{"compound": "a-InGaZnO (In:Ga:Zn = 4:2:3)", "system": "Zn atom (bonded to 4 O; 3.96 Å from the defect) at an O vacancy holding one H (charge -1; as H on metal; the missing O was bonded to 1 In, 1 Ga and 1 Zn; nearest metals Zn at 1.8 Å, In at 1.8 Å, In at 2.8 Å, In at 2.9 Å and Ga at 3.1 Å)", "method": "HSE06 on r2SCAN geometries", "remark": "such values missed their lab check; a learned potential made the glass; metals trap two of the electrons, and in HSE06 such forms are almost never as stable as charge +1", "⁶⁷Zn NQCC (C_Q) [MHz]": 16.1}
{"compound": "tantalum(IV) carbide (TaC)", "space_group": "Fm-3m", "system": "Zn diffusion by exchange with a vacancy, on C's site, paired with a vacancy of C", "method": "RPBE on r2SCAN geometries", "remark": "not checked against measurements", "Eb(solute–vacancy), with Eb > 0 for attraction [eV]": 0.06}
{"compound": "beta-Si3N4", "space_group": "P63/m", "system": "Ti on Si's site, in the growth that favours it most, with chemical potentials relative to the elements of -2.87 eV for Ti and -1.6 eV for Si", "method": "r2SCAN with HSE06 band edges", "remark": "not checked against measurements", "formation energy at the VBM for charge state 0 [eV]": 1.38, "formation energy at the VBM for charge state -1 [eV]": 5.28, "formation energy at the VBM for charge state -2 [eV]": 10.72, "formation energy ΔEf with the Fermi level at the center of the bandgap [eV]": 1.38}
{"compound": "*CH2CHCHCH2 + *O → *CH2CHCCH2 + *OH on Ir(211)", "method": "r2SCAN+rVV10//rev-vdW-DF2", "remark": "the same calculation in rev-vdW-DF2 missed its lab check", "activation energy Ea (reference: reactants adsorbed separately) [eV]": 2.24}
{"compound": "3C-SiC", "space_group": "F-43m", "system": "Ru on Si's site, neutral, 1e20 defects/cm³", "method": "r2SCAN + T-matrix and Boltzmann transport", "remark": "this method missed its lab check; may not be converged in the phonon mesh", "decrease in the lattice contribution to the thermal conductivity at 300 K [%]": 56, "thermal resistivity increment ΔW (300 K) [m K/kW]": 2.5}
{"compound": "perfect crystal of CsCl-type NiAl", "system": "pulled normal to (111) at 0 K with the lateral lattice held and no shear, in its smallest cell, which allows no slip, tension positive", "method": "r2SCAN", "axial stress at an applied strain of 30% [GPa]": 29.5, "axial stress at an applied strain of 33% [GPa]": 29.1, "axial stress at an applied strain of 36% [GPa]": 28.7}
{"compound": "reaction MoF5(g) + 13/4 SiH4(g) → MoSi2(s) + 5/4 SiF4(g) + 13/2 H2(g)", "method": "CCSD(T) with measured sublimation enthalpies and rev-vdW-DF2's formation energy of the solid", "reaction enthalpy ΔH at T = 298 K [eV]": -9.96}
{"compound": "structurally rearranged fluorine-bearing amorphous Al2O3 that has adsorbed 1.8 HF molecules per square nanometer", "system": "reaction HF(g) → HF(surface, split or whole), 1.11 nm² cell", "method": "rev-vdW-DF2//r2SCAN+rVV10", "remark": "not checked against measurements; a rebuilt layer, which a real surface needn't reach; one patch of a glass that a learned potential made", "mean ΔE_rxn from zero up to this coverage [eV]": -1.42, "average ΔE of reaction over the coverage range from 0.9 per nm² to the present coverage [eV]": -1.32}
{"compound": "neutral Be atom interacting with a neutral In atom in vacuum", "system": "lowest electronic state found, head-on collision, by centre-of-mass energy", "method": "scalar-relativistic MP2", "remark": "not checked against measurements", "apsis of the collision at 1 eV [Å]": 1.966, "apsis of the collision at 3 eV [Å]": 1.682, "apsis of the collision at 10 eV [Å]": 1.367, "apsis of the collision at 30 eV [Å]": 1.074, "apsis of the collision at 100 eV [Å]": 0.796, "apsis of the collision at 300 eV [Å]": 0.577}
{"compound": "Ru(10-15) slab with adsorbed cyclo[C(CH(CH2)(CH3))CHCC(CH3)(O)CHCH]", "method": "rev-vdW-DF2", "shortest C–Ru bond length between adsorbate and surface [Å]": 2.06, "shortest O–Ru bond length between adsorbate and surface [Å]": 2.04, "longest C-C bond length in the adsorbate [Å]": 1.54, "d(C–O) in the adsorbate [Å]": 1.45}
{"compound": "cubic BAs", "space_group": "F-43m", "system": "Sb on B's site, charge +2, no free-carrier scattering", "method": "PBEsol (partly with r2SCAN force constants) + T-matrix and Boltzmann transport", "remark": "the same calculation in r2SCAN missed its lab check on dopants that give free carriers; from a small supercell, whose images affect the defect strongly", "κ_lat(300 K) at a defect concentration of 1×10¹⁷ cm⁻³ [W/m-K]": 1230, "phonon thermal conductivity at 300 K and a defect density of 1 × 10¹⁸ cm⁻³ [W/m-K]": 1070, "phonon thermal conductivity at 300 K and a defect density of 1 × 10¹⁹ cm⁻³ [W/m-K]": 526, "κL at 300 K with 1 × 10²⁰ defects/cm³ [W/m-K]": 144, "κL at 300 K with 1 × 10²¹ defects/cm³ [W/m-K]": 42.4}
{"compound": "neutral Na atom interacting with a neutral Sr atom in vacuum", "system": "lowest electronic state found, head-on collision, by centre-of-mass energy", "method": "scalar-relativistic LDA", "remark": "not checked against measurements", "apsis of the collision at 1 eV [Å]": 2.511, "apsis of the collision at 3 eV [Å]": 2.062, "apsis of the collision at 10 eV [Å]": 1.615, "apsis of the collision at 30 eV [Å]": 1.288, "apsis of the collision at 100 eV [Å]": 0.945, "apsis of the collision at 300 eV [Å]": 0.698}
{"compound": "S⁻ production by DEA to gas-phase TeS2 with TeS as the neutral fragment", "method": "ωB97M-V//ωB97X-D3(BJ)", "remark": "not checked against measurements", "minimum energy thermochemically required for the reaction at 0 K [eV]": 0.31}
{"compound": "polar orthorhombic (Pca21) HfO2 with Sr on 3.12% of the cation sites and compensating vacancies on 1.56% of the O sites", "system": "(111) film at -2% biaxial strain, one quasi-random Hf31SrO63 cell, uniform polarization reversal with oxygen crossing the cation planes, through Pbcm", "method": "r2SCAN", "remark": "the same calculation in r2SCAN+rVV10 missed its lab check; real films switch at far lower fields", "intrinsic switching field from the maximum slope of the energy path, forward [MV/cm]": 18.9, "Ec,int from the path's maximum slope, backward direction [MV/cm]": 21.3}
{"compound": "the aqueous oxidation of the Si-Si bond of SiH2(OH)-SiH2OH (a cluster model of silicon) by peracetic acid", "system": "3 further explicit waters, etchant at 1 mol/L, an alternative to the lowest path found, one-step oxidation", "method": "ωB97M-V/C-PCM//B3LYP-D4", "remark": "this method missed its lab check", "Δ‡G at 25 °C (greatest increase from the reactants or any preceding local minimum) [kJ/mol]": 82.0}
{"compound": "amorphous MoO3 with 4.1 OH per nm² (a model of molybdenum's native oxide)", "system": "MoCl5 adsorbed, 1.46 nm² cell", "method": "rev-vdW-DF2//r2SCAN+rVV10", "remark": "not checked against measurements; one patch of a glass that a learned potential made", "molecular adsorption energy (negative if bound) [eV]": -1.00}
{"compound": "amorphous In-Ga-Zn oxide (In:Ga:Zn = 3:1:2)", "system": "O atom (bonded to 2 In and 1 Ga; 2.82 Å from the defect) at an O vacancy holding two H (charge +2; as one H on metal and a hydroxyl; the missing O was bonded to 4 In; nearest metals In at 2.0 Å, In at 2.2 Å, In at 2.3 Å, In at 2.5 Å and Ga at 3.5 Å)", "method": "HSE06 on r2SCAN geometries", "remark": "such values missed their lab check; a learned potential made the glass; includes a lasting rearrangement of the glass; the sign means little, as η is near 1", "¹⁷O C_Q [MHz]": 3.91}
{"compound": "clean W(110) surface", "system": "H2O adsorbed on a full inhibitor layer of hexanethiol (bound by HexSH → C6H13S* + ½ H2; 6.1 per nm²), 1.48 nm² cell", "method": "RPBE//r2SCAN+rVV10", "remark": "r2SCAN+rVV10 missed its lab check on layers' densities and losses; includes a rearrangement of the surface; the reference surface relaxed to a lower form", "molecular adsorption energy (negative if bound) [eV]": 0.91}
{"compound": "amorphous InGaZnO4 quenched at 270 K/ps", "system": "O atom (bonded to 1 In, 1 Ga and 2 Zn; 2.71 Å from the defect) at an O vacancy (charge 0; the missing O was bonded to 1 In, 1 Ga and 2 Zn; nearest metals Ga at 1.7 Å, In at 1.8 Å, Zn at 2.5 Å, Zn at 2.6 Å and Ga at 3.4 Å)", "method": "r2SCAN", "remark": "such values missed their lab check; a learned potential made the glass; the sign means little, as η is near 1", "¹⁷O C_Q [MHz]": 2.27, "quadrupole asymmetry parameter η": 0.91}
{"compound": "Mo on Cu(111)-supported pseudomorphic bilayer Co (one adatom)", "method": "PBEsol", "remark": "not checked against measurements; the added element's arrangement is assumed", "adatom migration barrier for hopping in the most favourable direction [eV]": 0.423}
{"compound": "Zr(NMe2)4 adsorbed on bare TiN(100)", "system": "coverage 0.86 per nm², intact", "method": "vdW-DF2", "remark": "the same calculation in r2SCAN+rVV10 missed its lab check", "adsorption energy (negative if bound) [eV]": -2.00}
{"compound": "aqueous oxidation of the Si-Si bond of Si(OH)3-SiH3 (a cluster model of silicon) by peracetic acid with HF", "system": "3 further explicit waters, etchant at 1 mol/L, its parts already together, multistep oxidation", "method": "ωB97M-V/C-PCM//B3LYP-D4", "remark": "this method missed its lab check", "Gibbs energy change ΔG for forming the prereaction complex from the separated reactants at 25 °C [kJ/mol]": 15.2, "Gibbs activation energy ΔG‡ of TS1 measured from the separate reactants (2 H transfers with formation of the Si-O bond, 25 °C) [kJ/mol]": 67.6, "Gibbs free energy of the intermediate (adduct) relative to the separated reactants at 25 °C [kJ/mol]": 72.2, "G(TS2) − G(separated reactants) for Si–O bond making, Si–Si and O–O bond breaking and H transfer at 25 °C [kJ/mol]": 86.5, "product-complex free energy at 25 °C, referenced to the free reactants [kJ/mol]": -542.8}
{"compound": "In2O3 (amorphous)", "system": "In atom (bonded to 6 O at 2.08 to 2.26 Å), defect-free, quenched sample 4", "method": "r2SCAN", "remark": "such values missed their lab check, which had only other elements; a learned potential made the glass", "¹¹⁵In nuclear quadrupole coupling constant (C_Q) [MHz]": -107, "quadrupole asymmetry parameter η": 0.71}
{"compound": "clean Rh(111) surface", "system": "Cl atom (bonded to 3 Rh of the surface) of adsorbed atomic Cl, coverage 1.01 per nm²", "method": "RPBE ΔSCF on r2SCAN+rVV10 geometries", "remark": "not checked against measurements", "chemical shift of the chlorine 2p3/2 binding energy relative to chlorine bonded to hydrogen in HCl vapour, corrected by adding the work function of the adsorbate-free surface [eV]": -3.69}
{"compound": "hafnium zirconate (HfZrO4)", "space_group": "Pc", "system": "La_Zr center, polar orthorhombic phase, Hf and Zr in alternate (001) planes, charge +2, spin 3/2, about C1 symmetry", "method": "PBEsol on HSE06 geometries", "remark": "a lower, rearranged state exists; the ground state is unsure; the defect's images may have set the spin's place", "N↑ − N↓ summed over all Hf atoms [electrons]": -0.03, "N↑ − N↓ summed over all La atoms [electrons]": 0.05, "N↑ − N↓ summed over all O atoms [electrons]": 3.02, "N↑ − N↓ summed over all Zr atoms [electrons]": -0.04}
{"compound": "Al3Sc", "space_group": "Pm-3m", "system": "Si on Al's site, rich limits set by the pure elements or spontaneous vacancies, ignoring other compounds", "method": "PBEsol on r2SCAN geometries", "remark": "not checked against measurements", "defect formation energy of dissolved Si, Al-rich chemical potentials, bulk Si reference [eV]": 0.17, "defect formation energy of dissolved Si, Sc-rich chemical potentials, bulk Si reference [eV]": -0.46}
{"compound": "silicon (001) (clean, 2x1 reconstruction)", "system": "band of the bend of SiH bonded to two Cl and Si (the lower in wavenumber of 2 such; one mode per cell) at the reacting site after the step SiH2Cl2(g) → SiHCl2* + H* (at the two atoms of one dimer (bare Si and bare Si)), 2.4 nm² cell", "method": "PBEsol", "remark": "not checked against measurements; the product may have lower forms", "infrared intensity I⊥ (per cell, field perpendicular to the surface plane) [km/mol]": 68}
{"compound": "rs-MgO (16-f.u. supercell, 1 Mg replaced with Be)", "system": "(001) film clamped to the lattice of VN, space group Cm, pseudocubic axes a ≤ b, single domain at 0 K and fixed strain", "method": "LDA", "remark": "the same calculation in r2SCAN+rVV10 missed its lab check; r2SCAN+rVV10 misses the rise in permittivity seen in real (Be,Mg)O films", "smallest principal value of the zero-frequency dielectric tensor": 9.86, "middle eigenvalue of ε_static": 10.9, "maximum static dielectric eigenvalue ε_max": 13.0}
{"compound": "bare monoclinic HfO2(001)", "system": "C atom (in C2H5O; bonded to 2 H, O and C) of reacted EtOH (split into C2H5O (on Hf) and H (on O)), coverage 0.95 per nm²", "method": "HSE06 ΔSCF on r2SCAN+rVV10 geometries", "remark": "its lab check passed, but had no case like this; the surface is metastable, as it has a lower form; other products may be lower", "BE(C 1s) relative to E_vac of the surface prior to adsorption (single-line experimental calibration) [eV]": 291.83}
{"compound": "epsilon-cobalt monosilicide", "method": "LAK", "remark": "not checked against measurements", "ballistic conductance per unit area across the (001) plane [×10¹⁵ S/m²]": 0.0574, "ballistic conductance per unit area across the (110) plane [×10¹⁵ S/m²]": 0.0577, "ballistic conductance per unit area across the (111) plane [×10¹⁵ S/m²]": 0.0589, "average Sharvin conductance per unit area over all plane orientations [×10¹⁵ S/m²]": 0.0578}
{"compound": "COH adsorbed on Mo(321)", "method": "rev-vdW-DF2", "net atoms-in-molecules (AIM) charge of the adsorbate [e]": -1.01, "work function shift on adsorption at 1 adsorbate per 1.11 nm² [eV]": -0.18, "largest harmonic frequency of the adsorbed species [cm⁻¹]": 3493}
{"compound": "the reaction EtCpH* → (EtCp)* + H* on Si-terminated IrSi(011) (axes b < a < c)", "system": "EtCpH: 1-ethylcyclopentadiene", "method": "optB88-vdW//rev-vdW-DF2", "remark": "not checked against measurements", "ΔEr (each adsorbed species calculated separately) [eV]": 0.32}